Computed values

intergranular diffusion of tantalum along the Σ5(210)[001] symmetrical tilt boundary of bcc molybdenum | r2SCAN meta-GGA (remark: this method missed its lab check; may depend on the cell's width) | segregation energy from its most stable site in bulk Mo (negative if bound): -0.12 eV